1. Mo3Cu [Immm]: MACE-MPA-0 (machine-learned potential) G_VRH 56.64 GPa, Hill Young's modulus EH 155.6 GPa, isotropic Poisson ratio (VRH) 0.374, longitudinal wave speed cL in a polycrystal 5.364 km/s, transverse acoustic velocity vT in polycrystalline form 2.408 km/s, Debye temperature from elastic wave velocities 328.4 K
2. Ga3AlAs2Bi2 [P3m1, trigonal]: PET-OMat-S (machine-learned potential) G_VRH 23.12 GPa, Hill Young's modulus EH 59.11 GPa, c11 76.50 GPa, c12 32.84 GPa, c13 24.31 GPa, c33 84.34 GPa
3. MgTl2ZnF6 [Fm-3m, cubic]: PET-MAD-S 1.6 (machine-learned potential) G_VRH 36.65 GPa, Hill Young's modulus EH 95.13 GPa, c11 122.3 GPa, c12 56.46 GPa, c44 39.36 GPa, isotropic Poisson ratio (VRH) 0.298
4. Ir4Mg4AlB [C2/m, monoclinic]: PET-OMAD-S (machine-learned potential) G_VRH 56.33 GPa, Hill Young's modulus EH 148.2 GPa, isotropic Poisson ratio (VRH) 0.316, longitudinal wave speed cL in a polycrystal 4.657 km/s, transverse acoustic velocity vT in polycrystalline form 2.417 km/s, Debye temperature from elastic wave velocities 322.6 K